Calculated properties

Compound  Symmetry  Case  Functional  Remark  Result
AgCu2Al  P4mm  (110) surface, 6.5 Å film  DFT (r2SCAN)  doubtful: the k-mesh, or the interpolation on it, may be too coarse  E_vac − EF 4.67 eV
HfPtS₂Se₂  P3̄m1, trigonal  bromine substituting for selenium, on 1 of 8 sublattice sites  rev-vdW-DF2  doubtful  energy of substitution 0.44 eV